DFT results

Sc2AlGaO6 [Cm] was studied in GGA-PBEsol, where its alloy formation enthalpy from the C2/m parent compounds ScAlO3 and ScGaO3 equals 4.143 meV atom⁻¹.